AlN(10-10) slab with each top Al terminated by a single NH2 and each top N by a single H, Cl atom (bonded to B; accepting an H bond from N; one of 2 alike) of intact adsorbed BCl3, coverage 1.08 per nm² / r²SCAN+rVV10 / Cl–B bond length 1.87 Å / H···A contact length of the accepted hydrogen bond (D = N) 2.33 Å / z − z(top heavy atom of the adsorbate-free surface) 1.3 Å